Crystal, Symmetry, System, Method, d_min(Rh–Rh) [Å], Smallest separation between any rhodium atom and its nearest tungsten neighbour [Å], d_min(W–W) [Å]
W, "Im3̄m, cubic", "random substitution of tungsten by rhodium, c = 12.0/100 per lattice site", PBEsol, 2.72, 2.56, 2.61